Simulation summary

Calculations on a neutral N interstitial (Nᵢ) in Y₅Si₃ (I4/mcm, tetragonal) (32-atom host supercell, Y-rich regime) with GGA-PBEsol (remark: doubtful: it relaxed to a cell whose proportions differ from the given one's by over 8%) yield a ΔE_f of -2.81 eV.
Calculations on a neutral vacancy on the Al sublattice (V_Al) (site 4 of 5) in Mo₂NiAl₉ (P1, triclinic) (36-atom supercell, elemental reference states) with MS-B86bl (remark: doubtful: it includes the strain energy of another functional's geometry) yield a ΔE_f of 1.80 eV.
With GGA-PBEsol, we obtain for a neutral Mg vacancy (site 1 of 2) in Mg2RuFeO6 (R3) (40-atom cell, from the pure elements) (remark: doubtful) a ΔE_f of 5.58 eV.
With GGA-PBEsol, we obtain for a neutral vacancy on the Cd sublattice (V_Cd) in Ti₂CdC MAX phase (32-atom supercell, elemental reference states) a ΔE_f of 1.90 eV.
Calculations on neutral Pt on the Mg site (Pt_Mg) in MgSc₃Pt₂ (Pmc2₁, orthorhombic) (24-atom supercell, elemental reference states) with MS-PBEl (remark: doubtful: it includes the strain energy of another functional's geometry) yield a ΔE_f of -0.38 eV.
With SevenNet-0 (machine-learned potential), we obtain for a neutral vacancy on the Ni sublattice (V_Ni) (site 2 of 2) in Ni₄Zn₃Ga (Pmma, orthorhombic) (32-atom supercell, elemental reference states) a ΔE_f of 0.53 eV.
With r2SCAN+D3(BJ), we obtain for a neutral Sb vacancy (site 4 of 6) in In7AsSb6 (R3m) (42-atom cell, from the pure elements) (remark: doubtful: it includes the strain energy of another functional's geometry) a ΔE_f of 2.78 eV.
Calculations on a neutral vacancy on the Se sublattice (V_Se) (site 3 of 3) in Ba₂ZnSe₃ (Pnma, orthorhombic) (48-atom supercell, elemental reference states) with GGA-PBEsol yield a ΔE_f of 3.49 eV.